formula; symmetry; case; method; result; measured
K27Li5Si32; R3, No. 146; ISPIN = 1; r2SCAN+rVV10; "density 1.73 g/cm³; cohesive energy 3.09 eV/atom"; -
LiZr2N3; Immm, No. 71; -; r²SCAN; "density 5.47 g/cm³; energy above competing phases -75 meV/atom; cohesive energy 6.25 eV/atom"; -
LaMoN3; R3c, No. 161; -; r²SCAN; "density 7.00 g/cm³; energy above competing phases -7 meV/atom; cohesive energy 5.88 eV/atom"; -
Ca2C3; C2/m, No. 12; -; r2SCAN+rVV10; "density 2.67 g/cm³; energy above competing phases -163 meV/atom; cohesive energy 5.81 eV/atom"; -
zinc-blende CdS; F-43m, No. 216; -; r²SCAN; "density 4.73 g/cm³; energy above competing phases -415 meV/atom; cohesive energy 2.81 eV/atom"; "density 4.82 g/cm³ (cubic); CdS (phase not stated): cohesive energy 128 kcal/mol (atomization energy per formula unit)"
Pd4VMo7N6; P-6m2, No. 187; -; r²SCAN; "density 9.79 g/cm³; energy above competing phases 49 meV/atom; cohesive energy 5.38 eV/atom; states at Fermi level 0.62 per eV per atom"; -
Mg2RhP; P63/mmc; -; r²SCAN; "density 4.66 g/cm³; energy above competing phases 151 meV/atom; cohesive energy 3.64 eV/atom; states at Fermi level 0.36 per eV per atom"; -
Ba2Ti3O8; Pba2, No. 32; ISPIN = 1; r2SCAN+U; density 4.16 g/cm³; Ba2Ti3O8 (phase not stated): density 5.91 g/cm³
Hf4O5; I4/m; -; r²SCAN; "density 12.03 g/cm³; energy above competing phases 509 meV/atom; cohesive energy 7.08 eV/atom; states at Fermi level 0.31 per eV per atom"; -
Li2ZnSiSe4; I-42m, No. 121; -; r2SCAN+rVV10; "density 3.98 g/cm³; energy above competing phases 23 meV/atom; cohesive energy 3.52 eV/atom"; -
ScAsS; Pnma, No. 62; -; r²SCAN; "density 4.26 g/cm³; energy above competing phases 111 meV/atom; cohesive energy 4.75 eV/atom"; -
Na2BaBi3ReO13; P-3, No. 147; -; vdW-DF-cx; "density 6.36 g/cm³; energy above competing phases 39 meV/atom"; -